Calculated properties

- amorphous InGaZnO$_4$ quenched at 270 K/ps, Zn atom (bonded to 4 O at 1.95 to 2.08 Å), defect-free, quenched sample 2: r2SCAN with semicore states (remark: such values missed their lab check; a learned potential made the glass) ⁶⁷Zn NMR quadrupolar coupling parameter C_Q 25.3 MHz
- regular-density glassy SiO$_2$ (structure created by bond switching), reaction Si-O + H2O → Si-OH + H-O of one molecule with one Si-O bond, at one 1.62 Å bond picked as typical, with the attacked Si bonded to 4 O, and the leaving O to 2 Si at an angle of 157° to the bond: r2SCAN+rVV10 (remark: the glass is a bond-switching model; rough, as the saddle's unstable mode wasn't resolved) ZPE correction to the barrier measured from the separated reactants (free gas and empty glass) 0.05 eV
- otherwise H-covered Si(001)-2×1 with rebonded SB steps, reaction SiH3CH3(g) → SiH2CH3* + H* (dissociative adsorption) at the two atoms of the upper terrace's last dimer (bare Si and bare Si), 4.73 nm² cell: r2SCAN+rVV10 (remark: this method missed its lab check on barriers) ΔE‡ (from the adsorbed state) 0.17 eV, apparent barrier referenced to separated reactants -0.16 eV, E$_a$,rev 2.13 eV, E$_a$,overall (largest energy increase from any state to a later one) 0.17 eV
- thermal ALD of Rh on Rh(111) from RhH(CO)4, then O3, then H2, doses: 10 Pa for 2 s then 100 Pa for 10 s then 100 Pa for 10 s, with 5 s purges: a mean-field microkinetic model on optB88-vdW//rev-vdW-DF2 (worse than guessing on published processes) (remark: this model missed its lab check; the model has no sink for the precursor's carbon, so any that stays limits growth; no sign that the precursor is stable) upper temperature limit of the ALD window (scanned from 50 to 400 °C) 50 °C
- SiFI(ads) → SiF(ads) + I(ads) on Si-terminated Mo$_3$Si(110): rev-vdW-DF2 silicon-iodine distance in the activated complex (bond being broken) 2.97 Å, abs(ν$_{imag}$) at the TS, rigid slab 120 1/cm, net atomic Bader charges summed over the adsorbate in the transition state -0.37 e, zero-point vibrational energy correction to the forward reaction barrier -0.01 eV
- oxygen vacancy (V_O) close to the interface between amorphous HfO$_2$ and amorphous InGaZn$_4$O$_7$, 0.6 Å into the amorphous InGaZn4O7 from interface 1, total charge 0, reaction: the O vacancy + H2 → 2 H on its cations: HSE06 (remark: one path at one site in one model; the H2 is bound to the site; the products have a lower arrangement; not checked against measurements) E$_a$,rev 1.39 eV
- zinc-blende SiGe, germanium–silicon divacancy (V$_\text{Ge}$–V$_\text{Si}$), an ordered alloy, charge -2, spin 1, about Cs symmetry, nucleus: Si with 4 Ge at 2.40 to 2.44 Å, 4.33 Å from the atom with the most spin, mean of 4 alike: r2SCAN on HSE06 geometries Voronoi spin population of the atom 0.059 electrons
- freestanding (111)-oriented HfO$_2$ thin film 5 cation layers thick, cut from the ferroelectric orthorhombic Pca2_1 phase, polar axis c, 1×2 cell, with 3 × (OH⁻ added on the positive face and H⁺ added on the negative face) per 90 Å² cell: PBEsol on r2SCAN+rVV10 geometries (remark: not checked against measurements; sensitive to the arrangement of H) ΔE$_{vac}$ (P+ surface minus P− surface) 0.77 eV
- amorphous mixed oxide of indium, gallium and zinc in the atomic proportions 1:3:2, O atom (neighbours Ga at 1.98 Å (which has 5 O), Zn at 1.98 Å (4 O), Ga at 2.02 Å (3 O), Zn at 2.05 Å (4 O); 3.27 Å from the defect) at an O vacancy holding one H (charge -1; as H on metal; the missing O was bonded to 1 In, 1 Ga and 2 Zn; nearest metals Zn at 1.4 Å, Ga at 1.6 Å, Zn at 2.3 Å, In at 2.4 Å and Ga at 3.4 Å): HSE06 on r2SCAN geometries (remark: such values missed their lab check; a learned potential made the glass; it may ionize in a larger cell; metals trap two of the electrons, and in HSE06 such forms are almost never as stable as charge +1) oxygen-17 quadrupolar coupling C_Q -2.07 MHz, electric field gradient asymmetry parameter 0.51
- C (Fd$\bar{3}$m), in uniaxial strain normal to (100), lateral lattice held: r2SCAN smallest Christoffel matrix eigenvalue ρv² over all directions at 21% tensile strain 173.2 GPa, smallest Christoffel matrix eigenvalue ρv² over all directions at 30% tensile strain 26.2 GPa
- InP, H interstitial, charge +1: HSE06 (remark: rough, as an atom is too loosely held to be harmonic) smallest eigenvalue of the on-site force-constant matrix of H 0.6 eV/Å², on-site IFC of H (intermediate axis) 0.6 eV/Å², H self-force constant along the stiffest principal axis 20.7 eV/Å²
- non-crystalline Ga$_2$O$_3$, O atom (bonded to 3 Ga; 3.02 Å from the defect) at interstitial H (charge -1; as H on metal; nearest metals Ga at 1.6 Å, Ga at 2.1 Å, Ga at 2.8 Å, Ga at 2.8 Å and Ga at 3.5 Å): HSE06 on r2SCAN geometries (remark: such values missed their lab check; a learned potential made the glass; usually not the lowest form at this charge) oxygen-17 quadrupolar coupling C_Q 5.88 MHz
- Al$_8$Mo$_3$ (C2/m): PBEsol + Boltzmann transport (remark: the same calculation in r2SCAN missed its lab check; it has a gap in HSE06, so may be no metal) xx component of the phonon-limited resistivity tensor at T = 373 K, a direction 217 uOhm cm, phonon-limited resistivity at 373 K, yy component, along b 386 uOhm cm, phonon-limited ρ$_{zz}$ at T = 373 K 252 uOhm cm, phonon-limited ρ$_{xz}$ at T = 373 K -57.6 uOhm cm, average electrical resistivity over crystal directions at 373 K, phonon scattering only 256 uOhm cm
- amorphous mixed oxide of indium, gallium and zinc in the atomic proportions 1:4:1, Zn atom (bonded to 4 O at 1.92 to 2.28 Å), defect-free, quenched sample 1: r2SCAN (remark: such values missed their lab check; a learned potential made the glass) ⁶⁷Zn NMR quadrupolar coupling parameter C_Q 33.5 MHz, electric field gradient asymmetry parameter 0.43
- c-BN, W interstitial: r2SCAN with HSE06 band edges (remark: a lower state may be missing) highest thermodynamically stable charge state 3 e
- single Nb adatom on a free-standing pristine GaSe monolayer: rev-vdW-DF2 on r2SCAN+rVV10 geometries (remark: not checked against measurements; the top is a crossing of two electronic states; a trap on the path costs more to leave; the highest hop lies on one face, not in the crossing; this method shows no barrier at that structure) penetration barrier through the sheet from the landing site -0.07 eV